Computed values

MoF5(g) + 13/4 SiH3N(CH3)2(g) → MoSi2(s) + 5/4 SiF4(g) + 13/4 HN(CH3)2(g) + 13/4 H2(g) by rev-vdW-DF2 (remark: this method missed its lab check, putting depositions too far uphill) -> electronic contribution to the reaction energy -6.75 eV, Gibbs free energy change at 200 °C for gaseous reactants and products each at 1 bar -8.12 eV, Gibbs free energy change at 300 °C for gaseous reactants and products each at 1 bar -8.43 eV, Gibbs free energy change at 400 °C for gaseous reactants and products each at 1 bar -8.73 eV
reaction Cu(P(CH3)3)Cp(g) + 23/2 O3(g) → Cu(s) + P(CH3)3(g) + 4 CO2(g) + CO(g) + 23/2 O2(g) + 5/2 H2O(g) by RPBE//rev-vdW-DF2 (remark: this method missed its lab check, putting depositions too far uphill) -> electronic contribution to the reaction energy -40.25 eV, Gibbs free energy change at 200 °C for gaseous reactants and products each at 1 bar -45.24 eV, Gibbs free energy change at 300 °C for gaseous reactants and products each at 1 bar -46.31 eV, Gibbs free energy change at 400 °C for gaseous reactants and products each at 1 bar -47.36 eV
the reaction Ni(CH2CHCH2)Cp(g) + 2 SiH3Cl(g) → NiSi(s) + CpH(g) + CH3CHCH2(g) + SiCl2(g) + 2 H2(g) by RPBE//rev-vdW-DF2 (remark: this method missed its lab check, putting depositions too far uphill) -> electronic contribution to the reaction energy -0.75 eV, Gibbs free energy change at 200 °C for gaseous reactants and products each at 1 bar -2.00 eV, Gibbs free energy change at 300 °C for gaseous reactants and products each at 1 bar -2.26 eV, Gibbs free energy change at 400 °C for gaseous reactants and products each at 1 bar -2.53 eV